Formula & Symmetry & System & Method & Result \\
\hline
Cs$_{2}$NbCl$_{4}$I$_{2}$ & I4/mmm, No. 139 & (100) facet, 11.6 Å thick film & r2SCAN & nearest-neighbor distance averaged over all atoms 2.795 Å; distance between the top and bottom atomic planes of the slab 11.16 Å; min. internuclear distance 2.391 Å \\
AgCuAl & P2$_{1}$/m, No. 11 & (010) facet, 6.6 Å thick film & r2SCAN & nearest-neighbor distance averaged over all atoms 2.630 Å; distance between the top and bottom atomic planes of the slab 4.640 Å; min. internuclear distance 2.562 Å \\
Y5Ag & P4/mmm & (110) surface, 10.0 Å film & r2SCAN & nearest-neighbor distance averaged over all atoms 3.220 Å; distance between the top and bottom atomic planes of the slab 7.337 Å; min. internuclear distance 3.004 Å \\
Nb$_{8}$Au & I4/mmm, No. 139 & (110) facet, 6.8 Å thick film & r2SCAN & nearest-neighbor distance averaged over all atoms 2.786 Å; distance between the top and bottom atomic planes of the slab 4.621 Å; min. internuclear distance 2.765 Å \\
Ti$_{3}$FeIr$_{2}$ & P4/mmm, No. 123 & (101) facet, 14.0 Å thick film & r2SCAN & nearest-neighbor distance averaged over all atoms 2.536 Å; distance between the top and bottom atomic planes of the slab 13.05 Å; min. internuclear distance 2.364 Å \\
MnFe$_{2}$Ni$_{2}$ & P4/mmm, No. 123 & (110) facet, 5.2 Å thick film & r2SCAN & nearest-neighbor distance averaged over all atoms 2.443 Å; distance between the top and bottom atomic planes of the slab 4.226 Å; min. internuclear distance 2.354 Å \\
Mg4La5Al & P4/mmm & (110) surface, 10.9 Å film & r2SCAN & nearest-neighbor distance averaged over all atoms 3.304 Å; distance between the top and bottom atomic planes of the slab 8.483 Å; min. internuclear distance 3.101 Å \\
Fe$_{5}$PtPdNi$_{3}$ & Amm2, No. 38 & (010) facet, 5.4 Å thick film & PBEsol & nearest-neighbor distance averaged over all atoms 2.471 Å; distance between the top and bottom atomic planes of the slab 3.721 Å; min. internuclear distance 2.363 Å \\
InGa$_{2}$As$_{2}$Sb & I$\bar{4}$m2, No. 119 & (100) facet, 6.3 Å thick film & r2SCAN & nearest-neighbor distance averaged over all atoms 2.534 Å; distance between the top and bottom atomic planes of the slab 4.827 Å; min. internuclear distance 2.444 Å \\
CuBiSF$_{2}$ & Cmcm, No. 63 & (100) facet, 5.8 Å thick film & HSE06 & nearest-neighbor distance averaged over all atoms 2.128 Å; distance between the top and bottom atomic planes of the slab 5.319 Å; min. internuclear distance 2.029 Å \\
Zr$_{3}$Fe$_{2}$Cu & - & (110)-oriented film, thickness ≈ 9 Å, Au substituted for the outermost Cu & PBEsol & nearest-neighbor distance averaged over all atoms 2.614 Å; thickness t measured between outermost atomic centres 6.845 Å; nearest-neighbour distance from a substitution site to the rest of the slab 2.793 Å \\
In$_{3}$Ga$_{3}$S$_{2}$Te$_{4}$ & Cm, No. 8 & freestanding sheet, N = 2 layers & HSE06+D3 & nearest-neighbor distance averaged over all atoms 2.582 Å; thickness t measured between outermost atomic centres 13.90 Å; mean spacing of neighbouring layers 7.912 Å \\
CsMnInCl$_{6}$ & P312, No. 149 & (11$\bar{2}$0) facet, 6.5 Å thick film & HSE06 & nearest-neighbor distance averaged over all atoms 2.503 Å; distance between the top and bottom atomic planes of the slab 6.712 Å; min. internuclear distance 2.287 Å \\
ZrNbN & P4/nmm, No. 129 & (100) facet, 4.9 Å thick film & r2SCAN & nearest-neighbor distance averaged over all atoms 2.121 Å; distance between the top and bottom atomic planes of the slab 3.272 Å; min. internuclear distance 2.007 Å \\
Zn$_{2}$NBr & Pna2$_{1}$, No. 33 & (100) facet, 6.2 Å thick film & PBEsol & nearest-neighbor distance averaged over all atoms 1.969 Å; distance between the top and bottom atomic planes of the slab 4.170 Å; min. internuclear distance 1.798 Å \\
Cs$_{2}$NiCl$_{5}$ & I4mm, No. 107 & (100) facet, 7.2 Å thick film & HSE06 & nearest-neighbor distance averaged over all atoms 2.548 Å; distance between the top and bottom atomic planes of the slab 6.491 Å; min. internuclear distance 2.196 Å \\
ordered Rb$_{0.4}$Na$_{0.6}$Br & C2/m, No. 12 & (010) facet, 6.7 Å thick film & HSE06 & nearest-neighbor distance averaged over all atoms 2.919 Å; distance between the top and bottom atomic planes of the slab 4.855 Å; min. internuclear distance 2.707 Å \\
MgCdSTe & R3m, No. 160 & (11$\bar{2}$0) facet, 6.5 Å thick film & HSE06 & nearest-neighbor distance averaged over all atoms 2.525 Å; distance between the top and bottom atomic planes of the slab 5.062 Å; min. internuclear distance 2.361 Å \\
Y$_{3}$GeTe$_{2}$ & Immm, No. 71 & (100) facet, 8.4 Å thick film & r2SCAN & nearest-neighbor distance averaged over all atoms 2.900 Å; distance between the top and bottom atomic planes of the slab 6.802 Å; min. internuclear distance 2.741 Å \\
AgGaSTe & Cc, No. 9 & (010) facet, 8.4 Å thick film & HSE06 & nearest-neighbor distance averaged over all atoms 2.443 Å; distance between the top and bottom atomic planes of the slab 7.664 Å; min. internuclear distance 2.280 Å \\
Co$_{3}$NiCu$_{3}$ & R3m, No. 160 & (11$\bar{2}$0) facet, 6.2 Å thick film & r2SCAN & nearest-neighbor distance averaged over all atoms 2.387 Å; distance between the top and bottom atomic planes of the slab 4.941 Å; min. internuclear distance 2.319 Å \\
BaSr2FeO5 & Immm & (010) surface, 11.7 Å film & r2SCAN & nearest-neighbor distance averaged over all atoms 2.127 Å; distance between the top and bottom atomic planes of the slab 11.21 Å; min. internuclear distance 1.775 Å \\
CaNbB$_{4}$ & P6/mmm, No. 191 & (11$\bar{2}$0) facet, 4.6 Å thick film & r2SCAN & nearest-neighbor distance averaged over all atoms 1.993 Å; distance between the top and bottom atomic planes of the slab 4.001 Å; min. internuclear distance 1.664 Å \\
HfAgGe2 & P4/nmm & (101) surface, 10.7 Å film & r2SCAN & nearest-neighbor distance averaged over all atoms 2.679 Å; distance between the top and bottom atomic planes of the slab 10.41 Å; min. internuclear distance 2.599 Å \\